Calculated properties

WMoS2O2 in Cmmm | revPBE (remark: doubtful: it includes the strain energy of another functional's geometry) | WMoO₄–WMoS₄ mixing energy (Cmmm endmembers as reference) 136.8 meV atom⁻¹